{"formula": "PdCu4AgAu6(113) surface", "sg": "#47", "xc": "r2SCAN", "surface energy [J/m²]": 1.13}